Within DFT (r2SCAN), BaScCuSe3 [Cmcm] (-3% uniaxial strain along [100]) is found to have a harmonic average of the effective mass of holes over crystal directions of 0.458 m_0, an E_strained − E_unstrained of 6.952 meV per atom and an axial stress under uniaxial loading (tensile positive) of -3.048 GPa.

VWMn4 [P-3m1] was studied in DFT (r2SCAN), where its bulk modulus K equals 297 GPa.

Within hybrid DFT (HSE06), CaNbS3 [Pm-3m] (on the lattice of SrNbS3) is found to have a calculated VBM–CBM gap of 0.00 eV.

ScSe4 [P4/mcc] was studied in OFR2, where its DOS within ~0.2 eV of E_F equals 0.313 states/eV per atom.

Within MACE-MPA-0 (machine-learned potential), Pd7Co [I4/mmm] (remark: not the ground state) is found to have a bulk modulus K of 152 GPa.

ordered Rb1.5Na0.5AuAs [Pm] was studied in DFT (r2SCAN), where its electron effective mass m* equals 0.34 m_0.

CsGaCl3 [Pm-3m] (started as P1) was studied in SevenNet-0 (machine-learned potential), where its cell volume per atom equals 28.4 Å3/atom.

Within SevenNet-0 (machine-learned potential), In4NAs3 [Pmm2] (+0.75% biaxial strain in the (001) plane) is found to have an E_strained − E_unstrained of 0.500 meV per atom and a mean biaxial stress (tension positive) of 0.401 GPa.

Within DFT (PBEsol), Ag2CdPbS3Te [Cm] is found to have a DOS within ~0.2 eV of E_F of 0.260 states/eV per atom, a G_H of 12.49 GPa, a Young's modulus (Voigt–Reuss–Hill average) of 34.71 GPa, a ν_VRH of 0.389, a v_L (polycrystal) of 3.399 km s⁻¹ and a transverse sound velocity v_t of the polycrystalline aggregate of 1.449 km s⁻¹.

HfZrVS6 [Cm] (spins alternating (110) planes) was studied in HSE06+D3(BJ), where its net magnetization equals 0.00 Bohr magnetons per atom.

Within DFT (PBEsol), Mg2TiPN4 [Fmm2] is found to have a density of 3.363 g/cc, an average nearest-neighbor distance of 1.816 angstrom, a length of lattice vector a of 6.336 angstrom, a b of 6.341 angstrom, a unit-cell parameter c of 9.020 angstrom and a mean bond length between the Ti site and its 4 nearest neighbours of 2.006 angstrom.

Within MS-B86bl, Ba2AuN [R3m] is found to have an electron effective mass m* of 0.42 m_0.